First-principles data

W2S3Te (C2/m), ultrathin sheet, 1-layer slab
functional: rev-vdW-DF2
remark: doubtful
E_vac − E_VBM: 6.02 eV

CdHgZnS3 (P21), (100) slab, 6.0-Å-thick slab
functional: HISS
E_vac − E_VBM: 6.73 eV

InGa3Se4, ultrathin sheet
functional: hybrid DFT (HSE06)
remark: doubtful
E_vac − E_VBM: 6.40 eV

BiAlO3 (Pcca), (001) surface, 9.8 Å film
functional: WC
E_vac − E_VBM: 5.19 eV